orthorhombic V2CSi in Pmmn, orthorhombic, external pressure of 3 GPa
functional: DFT-r2SCAN
lattice parameter along the a axis: 2.925 Å
b lattice parameter: 3.965 Å
c-axis length: 8.024 Å
ρ: 5.066 g cm⁻³
mean nearest-neighbour distance: 2.128 Å
average first-shell bond length around the V site: 2.185 Å

orthorhombic Mg3Zn4S3Se4 in Imm2, orthorhombic
functional: DFT-PBEsol
lattice parameter along the a axis: 3.987 Å
b lattice parameter: 3.987 Å
c-axis length: 39.57 Å
ρ: 3.941 g cm⁻³
mean nearest-neighbour distance: 2.418 Å
shortest center-to-vertex distance in the Mg coordination polyhedron: 2.443 Å

trigonal ZrSnS2Se2 in P3m1, trigonal
functional: rev-vdW-DF2
lattice parameter along the a axis: 3.741 Å
c-axis length: 24.00 Å
ρ: 4.934 g cm⁻³
mean nearest-neighbour distance: 2.637 Å

NbW3S8 in Cm, -3% uniaxial strain along [010]
functional: r2SCAN+D3(BJ)
lattice parameter along the a axis: 11.23 Å
b lattice parameter: 6.247 Å
c-axis length: 6.334 Å
ρ: 7.031 g cm⁻³
mean nearest-neighbour distance: 2.395 Å
shortest center-to-vertex distance in the W coordination polyhedron: 2.390 Å

monoclinic Ga2PAs in Pm, monoclinic, +1.2% biaxial strain parallel to (010)
functional: DFT (LDA)
lattice parameter along the a axis: 6.817 Å
b lattice parameter: 3.867 Å
c-axis length: 9.645 Å
ρ: 4.806 g cm⁻³
mean nearest-neighbour distance: 2.380 Å
shortest center-to-vertex distance in the P coordination polyhedron: 2.357 Å

orthorhombic Hg4SeTe2S in Aem2, orthorhombic, -2.25% biaxial strain parallel to (001)
functional: DFT-PBEsol
lattice parameter along the a axis: 8.676 Å
b lattice parameter: 8.652 Å
c-axis length: 12.92 Å
ρ: 8.002 g cm⁻³
mean nearest-neighbour distance: 2.637 Å
shortest center-to-vertex distance in the Te coordination polyhedron: 2.790 Å

monoclinic Cd4S3Se in C2/m, monoclinic
functional: DFT-r2SCAN
lattice parameter along the a axis: 12.94 Å
b lattice parameter: 3.902 Å
c-axis length: 6.763 Å
ρ: 6.170 g cm⁻³
mean nearest-neighbour distance: 2.721 Å
conventional-cell β: 100.1 degrees

cubic Au in Fm-3m, cubic
functional: DFT (LDA)
lattice parameter along the a axis: 4.045 Å
ρ: 19.77 g cm⁻³
mean nearest-neighbour distance: 2.860 Å
expt.: a = 4.079 Å (fcc, 298 K, X-ray diffraction), density = 19.3 g/cm³ (fc cubic, 293 K)

Ba2MnCdO4 in P4/mmm
functional: DFT-PBEsol
lattice parameter along the a axis: 3.852 Å
c-axis length: 9.163 Å
ρ: 6.179 g cm⁻³
mean nearest-neighbour distance: 2.217 Å
shortest center-to-vertex distance in the O coordination polyhedron: 1.926 Å
maximum distance from O to its first-shell neighbors: 1.931 Å

trigonal Al2ScN3 in P3m1, trigonal, +1.5% uniaxial deformation along [1-100]
functional: DFT-PBEsol
lattice parameter along the a axis: 3.269 Å
c-axis length: 15.33 Å
ρ: 3.330 g cm⁻³
mean nearest-neighbour distance: 1.922 Å
shortest center-to-vertex distance in the N coordination polyhedron: 1.884 Å
maximum distance from N to its first-shell neighbors: 2.145 Å

trigonal CoNi2Si6 in P-3m1, trigonal
functional: DFT-PBE
lattice parameter along the a axis: 3.803 Å
c-axis length: 9.414 Å
ρ: 4.857 g cm⁻³
mean nearest-neighbour distance: 2.314 Å

rhombohedral Al4HfZrC5 in R3m, rhombohedral
functional: DFT-PBE
lattice parameter along the a axis: 3.341 Å
c-axis length: 41.06 Å
ρ: 5.494 g cm⁻³
mean nearest-neighbour distance: 2.092 Å
shortest center-to-vertex distance in the Al coordination polyhedron: 1.949 Å
maximum distance from Al to its first-shell neighbors: 2.192 Å